compound, symmetry, measured, theory, result
zincite (ZnO), -, "bulk modulus 139 GPa (wurtzite, low-temperature limit)", r2SCAN0, bulk elastic modulus 159 GPa
MnPSe3, "R-3, No. 148", optical gap 2.5 eV, vdW-DF2, calculated minimum direct band gap 1.05 eV